Computed values

Task: estimate the DD-r2SCAN result for the antimony–tellurium complex (Sb_Si–Te_Si) in diamond cubic Si (net spin moment: 0 μB for charge +1, 1 μB for charge 0) (remark: it has rearranged away from the named sites; depends on the cell's size; such values missed their lab check).
Answer: relaxation energy (charge +1, from the geometry of charge 0) 0.04 eV, Huang Rhys factor (charge +1, from the geometry of charge 0) 1.8, effective phonon energy (charge +1, along the +1/0 configuration coordinate) 22 meV, relaxation energy (charge 0, from the geometry of charge +1) 0.03 eV, Huang Rhys factor (charge 0, from the geometry of charge +1) 1.7 and effective phonon energy (charge 0, along the +1/0 configuration coordinate) 21 meV

Q: What does DD-r2SCAN give for the tin–vacancy complex (Sn_Si–V_Si) in low quartz (SiO2) (μ_tot(q = -1) = 1 μB, μ_tot(q = -2) = 0 μB, q = -2 in a metastable atomic configuration) (remark: the same atoms are lower as another defect; it has rearranged away from the named sites; such values missed their lab check)?
A: The relaxation energy (charge -1, from the geometry of charge -2) is 1.97 eV and the relaxation energy (charge -2, from the geometry of charge -1) is 1.76 eV.

Q: What does DD-r2SCAN give for the germanium–vacancy complex (Ge_Ga–V_Ga) in hexagonal GaN (net spin moment: 3 μB for charge +1, 2 μB for charge 0) (remark: the spin is unsure; such values missed their lab check)?
A: The relaxation energy (charge +1, from the geometry of charge 0) is 0.62 eV, the Huang Rhys factor (charge +1, from the geometry of charge 0) is 15, the effective phonon energy (charge +1, along the +1/0 configuration coordinate) is 35 meV, the relaxation energy (charge 0, from the geometry of charge +1) is 0.57 eV, the Huang Rhys factor (charge 0, from the geometry of charge +1) is 14 and the effective phonon energy (charge 0, along the +1/0 configuration coordinate) is 36 meV.

Task: estimate the DD-r2SCAN result for scandium replacing yttrium in bixbyite Y2O3 (Y site with O coordination number 6 and average bond distance 2.28 Å, supercell moment 0 μB for charge 0, 1 μB for charge -1) (remark: from an extrapolated curve; such values missed their lab check).
Answer: relaxation energy (charge -1, from the geometry of charge 0) 1.40 eV and Huang Rhys factor (charge -1, from the geometry of charge 0) 36

Task: estimate the HISS result for chromium replacing titanium in tetragonal SrTiO3 (I4/mcm) (net spin moment: 0 μB for charge +2, 1 μB for charge +1) (remark: the same atoms are lower as another defect; depends on the cell's size; may include a distortion of the host itself; such values missed their lab check).
Answer: relaxation energy (charge +2, from the geometry of charge +1) 1.07 eV, Huang Rhys factor (charge +2, from the geometry of charge +1) 22, effective phonon energy (charge +2, along the +2/+1 configuration coordinate) 40 meV, relaxation energy (charge +1, from the geometry of charge +2) 1.10 eV, Huang Rhys factor (charge +1, from the geometry of charge +2) 25 and effective phonon energy (charge +1, along the +2/+1 configuration coordinate) 36 meV

Task: estimate the r²SCAN result for iridium replacing aluminum in wurtzite AlN (net spin moment: 2 μB for charge 0, 3 μB for charge -1) (remark: such values missed their lab check).
Answer: relaxation energy (charge 0, from the geometry of charge -1) 0.87 eV, Huang Rhys factor (charge 0, from the geometry of charge -1) 44, effective phonon energy (charge 0, along the 0/-1 configuration coordinate) 16 meV, relaxation energy (charge -1, from the geometry of charge 0) 0.95 eV, Huang Rhys factor (charge -1, from the geometry of charge 0) 44 and effective phonon energy (charge -1, along the 0/-1 configuration coordinate) 18 meV

Q: What does HSE06 give for silicon replacing oxygen in corundum (Al2O3)?
A: The relaxation energy (hole capture at charge +3) is 1.85 eV, the mean phonon energy (hole capture at charge +3) is 72 meV, the lower bound on the Huang Rhys factor (hole capture at charge +3) is 25.6, the classical barrier to nonradiative capture (hole capture at charge +3) is 0.79 eV and the emission peak if radiative (hole capture at charge +3) is 2.41 eV.

Task: estimate the DD-r2SCAN result for Si on C's site next to interstitial O in 4H-SiC (P63mc) (on the quasi-cubic site of C, net spin 0 μB at charge +2 and 1 μB at charge +1, in a metastable form at charge +2) (remark: one charge is never the lowest (negative U); such values missed their lab check).
Answer: relaxation energy (charge +2, from the geometry of charge +1) 1.31 eV, Huang Rhys factor (charge +2, from the geometry of charge +1) 31, effective phonon energy (charge +2, along the +2/+1 configuration coordinate) 41 meV, relaxation energy (charge +1, from the geometry of charge +2) 1.18 eV, Huang Rhys factor (charge +1, from the geometry of charge +2) 29 and effective phonon energy (charge +1, along the +2/+1 configuration coordinate) 39 meV